crystal & theory & second-order elastic constant C$_{46}$ [GPa] \\
\hline
usovite-type Ba$_{2}$CaCuFe$_{2}$F$_{14}$ & r2SCAN+U & -0.4 \\